Computed values

- orthorhombic Fe2Pt3(100) [Fdd2], film 9.2 angstroms in thickness: PBEsol theoretical band-gap energy 0.00 eV
- tetragonal Ga2YZn6 [P4/mmm], neutral V_Y, 36-atom supercell, referenced to the pure elements: r²SCAN+rVV10 (remark: doubtful) defect formation enthalpy ΔH_f 3.49 eV
- orthorhombic P2PdRb2(100) [Cmcm], film 13.0 angstroms in thickness: vdW-DF-C09 ionization potential 2.02 eV
- double perovskite Ca2FeO6Sb: N12 (remark: not the ground state) theoretical largest gap near E_F 0.330 eV, theoretical occupied-unoccupied gap 0.330 eV
- Nb2TiSnS4Se4 [C2/m]: rMS-RPBEl (remark: doubtful: it includes the strain energy of another functional's geometry) E_mix (ref. NbSnS2Se2 and NbTiS2Se2, both P-3m1) 23.78 meV per atom
- tetragonal Ga6MgSc [P4/mmm], Cd_Ga (site 1 of 2), 1/24 substitution: HSE06 (remark: doubtful: it includes the strain energy of another functional's geometry) ΔE_sub 0.26 eV
- tetragonal CoFe3NiPt(110) [P4mm], film 3.7 angstroms in thickness: PBEsol magnetization M 1.95 Bohr magnetons per atom
- tetragonal IrSbZr [P-42m]: LAK DOS near E_F (about ±0.4 eV) 0.196 states/eV per atom
- rhombohedral AuInPd(11-20) [R-3m], film 4.4 angstroms in thickness: HSEsol+SOC DOS near E_F (about ±0.2 eV) 0.455 states/eV per atom
- monoclinic SSc6Te4 [C2/m]: r²SCAN+SOC cell volume per atom 25.1 Å³ per atom
- orthorhombic AuCu [Pmma]: r2SCAN DOS near E_F (about ±0.4 eV) 0.276 states/eV per atom
- rhombohedral Pd5Sn [R32]: SevenNet-l3i5 (machine-learned potential) enthalpy of formation -0.35 eV/atom
- SiO2 [Ibam], H substituting for O (site 1 of 2), 1 in 36: PBEsol total spin moment m_s of the cell 1 Bohr magnetons, max. atomic spin moment m_s 0.127 Bohr magnetons
- CdAs2 [Pna21], (110) surface, 9.9 Å film: mBEEF ionization potential 4.93 eV
- orthorhombic LaO3Y(100) [Pnma], film 6.0 angstroms in thickness: HISS theoretical lowest direct band-gap energy E_dir 4.791 eV
- CaLa3Te4 [Cmmm], neutral Ca interstitial, 32-atom cell, from the pure elements: optB88-vdW (remark: doubtful: it includes the strain energy of another functional's geometry) defect formation enthalpy ΔH_f 2.75 eV